Simulation summary

Ag7Al2Zn3 (P-1) was studied in r2SCAN, where its avg. Bader charge (Ag) equals -0.39 e, its avg. Bader charge (Zn) equals 0.14 e and its avg. Bader charge (Al) equals 1.16 e.
GaGe4La2Ni3 (P-4m2) was studied in r2SCAN, where its avg. Bader charge (La) equals 1.51 e, its avg. Bader charge (Ni) equals -0.43 e, its avg. Bader charge (Ga) equals 0.08 e and its avg. Bader charge (Ge) equals -0.45 e.